We ran r²SCAN+rVV10 on a surface Si atom (bonded to 4 Si; 1.3 Å below the surface's top heavy atom; one of 9 alike) of bare Si(111), with adatoms and rest atoms (2×2) (remark: the real surface's full reconstruction is left out) and found that its length of the shortest silicon–silicon bond is 2.39 Å and its d_max(Si–Si) is 2.47 Å.